Within r²SCAN, AuBiLi2 (F-43m) is found to have a density of states at the Fermi energy including spin-orbit interaction of 0.07 per eV per atom. CaMn3(P2O7)2 (P21/c) was studied in HSE, where its calculated smallest direct gap equals 5.42 eV. CaFe2AsP (I4mm) was studied in r²SCAN, where its P 3p orbital occupancy per atom equals 4.2 and its phosphorus 3p band centre (filled states only, Fermi level at zero) equals -4.11 eV. Within r2SCAN+rVV10, B2Cl8CsTl (R-3) is found to have an E(VB) − E(VB−1) of 0.23 eV.